[r²SCAN] Ba2Mg5Zn4 in C2/m: number of electrons in occupied 5p states per Ba atom = 6.0, EF-referenced center of mass of the occupied Ba 5p partial DOS = -14.09 eV, number of electrons in occupied 3d states per Zn atom = 10, EF-referenced center of mass of the occupied Zn 3d partial DOS = -7.48 eV
[r2SCAN+U] AuCu2F6 in C2/c, No. 15: number of electrons in occupied 3d states per Cu atom = 9.1, centroid of the occupied Cu 3d PDOS (E_VBM = 0) = -4.00 eV, number of electrons in occupied 5d states per Au atom = 9.1, centroid of the occupied Au 5d PDOS (E_VBM = 0) = -2.36 eV, number of electrons in occupied 2p states per F atom = 5.7, centroid of the occupied F 2p PDOS (E_VBM = 0) = -4.22 eV
[r²SCAN] Ba4PtTi2O10 in Cmce: number of electrons in occupied 5p states per Ba atom = 5.9, centroid of the occupied Ba 5p PDOS (E_VBM = 0) = -11.30 eV, number of electrons in occupied 5d states per Pt atom = 7.6, centroid of the occupied Pt 5d PDOS (E_VBM = 0) = -3.73 eV, number of electrons in occupied 3d states per Ti atom = 2.0, centroid of the occupied Ti 3d PDOS (E_VBM = 0) = -3.47 eV
[r2SCAN+U] Ba2CuUO6 in I4/mmm: number of electrons in occupied 5p states per Ba atom = 5.9, centroid of the occupied Ba 5p PDOS (E_VBM = 0) = -11.58 eV, number of electrons in occupied 3d states per Cu atom = 9.2, centroid of the occupied Cu 3d PDOS (E_VBM = 0) = -3.55 eV, number of electrons in occupied 6d states per U atom = 1.9, centroid of the occupied U 6d PDOS (E_VBM = 0) = -3.74 eV
[r²SCAN] Ga3AuCa3 in C2/m, No. 12: number of electrons in occupied 5d states per Au atom = 9.6, EF-referenced center of mass of the occupied Au 5d partial DOS = -4.91 eV, number of electrons in occupied 4s states per Ga atom = 1.4, EF-referenced center of mass of the occupied Ga 4s partial DOS = -6.06 eV, number of electrons in occupied 4p states per Ga atom = 2.9, EF-referenced center of mass of the occupied Ga 4p partial DOS = -1.88 eV
[r²SCAN] Ga2PdTb in Cmcm, No. 63: number of electrons in occupied 5d states per Tb atom = 2.1, EF-referenced center of mass of the occupied Tb 5d partial DOS = -2.53 eV, number of electrons in occupied 4d states per Pd atom = 9.2, EF-referenced center of mass of the occupied Pd 4d partial DOS = -3.49 eV, number of electrons in occupied 4s states per Ga atom = 1.1, EF-referenced center of mass of the occupied Ga 4s partial DOS = -6.65 eV
[r2SCAN+rVV10] Al2GaKI8 in P-3, No. 147: number of electrons in occupied 3p states per K atom = 6.0, centroid of the occupied K 3p PDOS (E_VBM = 0) = -14.10 eV, number of electrons in occupied 4s states per Ga atom = 1.9, centroid of the occupied Ga 4s PDOS (E_VBM = 0) = -3.28 eV, number of electrons in occupied 4p states per Ga atom = 1.1, number of electrons in occupied 3p states per Al atom = 1.8
[r2SCAN+U+rVV10] MnRbBr2F in P4/mmm, No. 123: number of electrons in occupied 4p states per Rb atom = 6.0, centroid of the occupied Rb 4p PDOS (E_VBM = 0) = -9.10 eV, number of electrons in occupied 3d states per Mn atom = 5.2, centroid of the occupied Mn 3d PDOS (E_VBM = 0) = -2.28 eV, number of electrons in occupied 4p states per Br atom = 5.7, centroid of the occupied Br 4p PDOS (E_VBM = 0) = -1.36 eV
[r2SCAN+rVV10] Th4Si2AsSe in I4/mmm, No. 139: number of electrons in occupied 4s states per As atom = 1.4, EF-referenced center of mass of the occupied As 4s partial DOS = -10.98 eV, number of electrons in occupied 4p states per As atom = 3.6, EF-referenced center of mass of the occupied As 4p partial DOS = -3.14 eV, number of electrons in occupied 4p states per Se atom = 4.3, EF-referenced center of mass of the occupied Se 4p partial DOS = -4.85 eV
[r2SCAN+rVV10] C22H12Cl2N2O in P-1, No. 2: number of electrons in occupied 2p states per C atom = 2.7, centroid of the occupied C 2p PDOS (E_VBM = 0) = -5.20 eV, number of electrons in occupied 1s states per H atom = 0.7, centroid of the occupied H 1s PDOS (E_VBM = 0) = -6.18 eV, number of electrons in occupied 2p states per O atom = 4.6, centroid of the occupied O 2p PDOS (E_VBM = 0) = -3.64 eV
[r2SCAN+rVV10] Pu3PaK4S8 in R-3m, No. 166: number of electrons in occupied 5f states per Pu atom = 5.4, EF-referenced center of mass of the occupied Pu 5f partial DOS = -0.98 eV, number of electrons in occupied 3p states per S atom = 4.7, EF-referenced center of mass of the occupied S 3p partial DOS = -3.85 eV
[r2SCAN+rVV10] C12H16GaNO5W in P-1: number of electrons in occupied 4p states per Ga atom = 1.7, centroid of the occupied Ga 4p PDOS (E_VBM = 0) = -2.27 eV, number of electrons in occupied 5d states per W atom = 5.2, centroid of the occupied W 5d PDOS (E_VBM = 0) = -2.03 eV, number of electrons in occupied 2p states per C atom = 2.7, centroid of the occupied C 2p PDOS (E_VBM = 0) = -5.04 eV
[r²SCAN] In3Ir2Ca2Ge in Cm, No. 8: number of electrons in occupied 4s states per Ge atom = 1.5, EF-referenced center of mass of the occupied Ge 4s partial DOS = -8.85 eV, number of electrons in occupied 4p states per Ge atom = 3.0, EF-referenced center of mass of the occupied Ge 4p partial DOS = -3.37 eV
[r²SCAN] Sn4Au4Ba3 in Immm, No. 71: number of electrons in occupied 5p states per Ba atom = 6.0, EF-referenced center of mass of the occupied Ba 5p partial DOS = -13.73 eV, number of electrons in occupied 5d states per Au atom = 9.7, EF-referenced center of mass of the occupied Au 5d partial DOS = -4.66 eV, number of electrons in occupied 5s states per Sn atom = 1.7, EF-referenced center of mass of the occupied Sn 5s partial DOS = -7.08 eV
[r²SCAN] Pb3Se2O6Cl2 in C2/c, No. 15: number of electrons in occupied 6s states per Pb atom = 1.9, centroid of the occupied Pb 6s PDOS (E_VBM = 0) = -5.53 eV, number of electrons in occupied 6p states per Pb atom = 0.9, centroid of the occupied Pb 6p PDOS (E_VBM = 0) = -3.06 eV, number of electrons in occupied 4p states per Se atom = 2.1, centroid of the occupied Se 4p PDOS (E_VBM = 0) = -4.87 eV
[r2SCAN+rVV10] NbFe2S3 in P2_1/m, No. 11: number of electrons in occupied 3d states per Fe atom = 6.6, EF-referenced center of mass of the occupied Fe 3d partial DOS = -3.01 eV, number of electrons in occupied 4d states per Nb atom = 4.2, EF-referenced center of mass of the occupied Nb 4d partial DOS = -3.67 eV, number of electrons in occupied 3p states per S atom = 4.6, EF-referenced center of mass of the occupied S 3p partial DOS = -4.39 eV